DFT results

## Au4Se4IBr3 [P1]
GGA-PBEsol results
remark: doubtful
mean electronic relative permittivity: 11.84
long-wavelength refractive index (mean over directions): 3.441

## orthorhombic Cr2 Mn1 Mo3 V6 [Cmmm]
r2SCAN meta-GGA results
density of states within about 0.4 eV of the Fermi level: 0.761 states/eV per atom
shear modulus (Hill average): 72.87 GPa
Young's modulus (Hill average): 198.3 GPa
highest zone-centre vibration of the computed cell: 338.2 cm⁻¹
energy of mixing from V2MoCr and V2MoMn in the P4/mmm structure: -6.126 meV/atom
Poisson's ratio (Hill average): 0.361

## rhombohedral In2 N7 Sc3 Y2 [R3m], biaxially strained by -4.5% in the (0001) plane
r2SCAN meta-GGA results
lowest optical phonon at the zone centre (negative if imaginary): 67.81 cm⁻¹

## tetragonal lanthanum orthovanadate
HSE06+BSE results
remark: doubtful
binding energy of the lowest direct exciton: 1.071 eV
energy of the lowest bright exciton: 3.954 eV
refractive index at 589 nm with excitons: 2.113

## rhombohedral barium titanium oxide, at a pressure of 5 GPa
r2SCAN meta-GGA results
lowest optical phonon at the zone centre (negative if imaginary): 135.1 cm⁻¹

## rhombohedral Ba1 Li4 Sb2 [R-3m]
SevenNet-0+D3(BJ) (machine-learned potential) results
lowest optical phonon at the zone centre (negative if imaginary): 52.55 cm⁻¹

## hexagonal C1 W1 Zr1 [P-62m]
GGA-PBEsol results
elastic constant C33: 463.2 GPa
elastic constant C44: 170.6 GPa
Poisson's ratio (Hill average): 0.302
longitudinal speed of sound in a polycrystal: 5.814 km/s
transverse speed of sound in a polycrystal: 3.094 km/s
elastic Debye temperature: 435.9 K

## orthorhombic Pt3 Rh1 [Pmmm]
AM05 results
calculated band gap: 0.0 eV

## orthorhombic distrontium stannate [Cmce]
SCAN+rVV10 results
volume: 15 Å³/atom

## tetragonal Pd1 Ti2 Zn1 [I4/mmm]
HSE06 hybrid DFT results
volume: 15 Å³/atom

## orthorhombic C1 N4 Si2 [Aea2], sheared by +2.25% between the [001] and [100] axes
QSGW results
calculated smallest direct gap: 7.654 eV

## L12 TiPd3, biaxially strained by +1.5% in the (111) plane
r2SCAN+rVV10 results
remark: doubtful: the average over energy may be far from the value at the Fermi level itself, and can even change the other way
density of states within about 0.2 eV of the Fermi level: 0.513 states/eV per atom

## monoclinic F4 Na2 O2 W1 [C2/m]
HSE06 hybrid DFT results
calculated smallest direct gap: 4.347 eV

## orthorhombic As1 Nb2 P2 Ta1 [Imm2]
PET-OMAD-S (machine-learned potential) results
shear modulus (Hill average): 91.95 GPa
Young's modulus (Hill average): 235.4 GPa
Poisson's ratio (Hill average): 0.280
longitudinal speed of sound in a polycrystal: 5.890 km/s
transverse speed of sound in a polycrystal: 3.256 km/s
elastic Debye temperature: 428.0 K

## cubic Ag1 Pd2 Zn1 [Fm-3m], at a pressure of 12 GPa
DFT-LDA results
density of states within about 0.2 eV of the Fermi level: 0.181 states/eV per atom
mean Fermi velocity: 9.773 10⁵ m/s

## monoclinic Cs1 Na1 S2 Zn1 [C2/c]
HSE06 hybrid DFT results
remark: without LO-TO splitting
top optical phonon: 312 cm-1